First-principles data

Crystal; Symmetry; Case; Functional; Remark; Result
Ca₂MgZnN; P4/mmm, No. 123; -; optB86b-vdW; -; formation enthalpy -0.6 eV/atom
Cd7STe6; R3m; -0.5% biaxial strain in the (0001) plane; HSE06; -; perpendicular strain ε_⊥ along the (0001) normal 0.395 %
RuPt; P4/mmm, No. 123; -; SCAN+rVV10; -; "electronic density of states near the Fermi level (within about 0.2 eV) 1.216 states/eV per atom; mean Fermi velocity ⟨v_F⟩ 5.471 10⁵ m/s"
NbCu7; Fm-3m; -; HISS; doubtful; "polycrystalline P-wave velocity 4.596 km/s; shear sound speed (polycrystalline) 2.253 km/s; Debye characteristic temperature from elastic data 319.1 K"
HfTiGe; P4/nmm, No. 129; -; r2SCAN; -; V/N 18 Å³ per atom
Hg5Mg2Te7; R-3m; -; PET-OMat-S (machine-learned potential); -; lowest zone-center optical phonon frequency (negative if imaginary) -56.91 cm-1
C₆H₃I₃; P2₁2₁2₁, No. 19; at 6 GPa; HSE06+D3; -; "distance from C to its farthest first-shell neighbor 1.385 Å; relative volume change -27.70 %"
PbCdTeSe; P4/mmm, No. 123; -; MS2; -; calculated band gap 0.0 eV
Pb₂Zn₃S₅; R3m, No. 160; at 4.5 GPa; HSE06; -; calculated band gap 1.2 eV
MgCdY₆Al₄; P4/mmm, No. 123; -; PBEsol; -; "unit cell dimension a 3.578 Å; unit-cell parameter c 22.18 Å; crystallographic density D_x 4.549 g/cc; mean nearest-neighbor separation 3.108 Å"
BaZnO₂; P4/nmm, No. 129; -; HSE06+BSE; -; median photon energy of the optical transitions 7.762 eV
FeCuSi; Cmcm, No. 63; -; PBEsol; -; V/N 11 Å³ per atom
Hg₃Be₂Se₃Te₂; R3m, No. 160; at 4 GPa; SevenNet-l3i5 (machine-learned potential); -; V/N 22 Å³ per atom
In6P4AsSb; P3m1; -; PET-OMat-S (machine-learned potential); -; V/N 29 Å³ per atom
Pb₅HgS₆; C2/m, No. 12; -; HSE06; -; "unit cell dimension a 7.263 Å; cell parameter along the b axis 12.40 Å; unit-cell parameter c 7.303 Å; crystallographic density D_x 7.679 g/cc; mean nearest-neighbor separation 2.823 Å; β (conventional cell) 110.0 °"
chalcopyrite AgAlS2; I-42d; +4.5% shear strain between [110] and [001]; GLLB-SC; -; average electron effective mass 0.25 m0